Computed values

r2SCAN+rVV10 run on monoclinic KAg₃Se₂ [#12] (remark: doubtful: it includes the strain energy of another functional's geometry) finished: E_form = -0.49 eV/atom
GGA-PBEsol run on tetragonal RhCu₂ [#139], (001) surface, 5.5 Å slab finished: vacuum work function = 4.39 eV
GGA-PBEsol run on wolframite-type MnMoO₄, Ga at the Mn position, 1 out of 4 (remark: not the ground state) finished: total spin magnetic moment of the cell = 14 Bohr magnetons, highest spin magnetic moment among all atomic sites = 3.646 Bohr magnetons
HSE06@PBE run on CsRbGeF6 [F-43m] finished: calculated Eg = 8.24 eV
RPBE run on Cd2AsCl [P3m1], (11-20) surface, 9.0 Å film (remark: doubtful: it includes the strain energy of another functional's geometry) finished: surface energy γ = 0.12 J/m^2
PET-MAD-S 1.6 (machine-learned potential) run on orthorhombic TiTa₂Si₆ [#21] finished: K0 = 155 GPa
HSE run on rock-salt PbSe [Fm-3m], (001) surface, 12.5 Å film finished: calculated minimum direct band gap = 1.566 eV; vs lab value: bulk PbSe (rocksalt, Fm-3m): smallest direct gap = 0.29 eV (300 K)
r²SCAN run on monoclinic WTi₃Si₃Ge [#6] finished: mean density of states in a window of roughly ±0.4 eV centred on EF = 0.505 states/eV per atom
GGA-PBEsol run on In2SeS [Pmn21], neutral In vacancy (next to 1 In and 3 Se), 32-atom cell finished: average outward displacement of the defect's nearest neighbors = -0.345 Å, maximum displacement of a host atom from its unrelaxed position = 1.251 Å
GGA-PBE run on monoclinic BaZrAl₄Ge₄ [#10], In at the Ge position (4-fold site), 25% In-doped finished: a = 7.161 Å, b = 4.348 Å, ⟨dNN⟩ (dopant site, 4-fold coordination) = 2.731 Å, per-atom volume change ΔV/V0 = 4.702 %
PBE+D3 run on monoclinic SnGe [#11], neutral interstitial Sn, Sn-rich limit, 24-atom supercell (remark: doubtful: it includes the strain energy of another functional's geometry) finished: E_f = 2.04 eV
GGA-PBE run on rhombohedral GeSb₂Se₂Te₂ [#166] (remark: doubtful: it includes the strain energy of another functional's geometry) finished: E_form = -0.03 eV/atom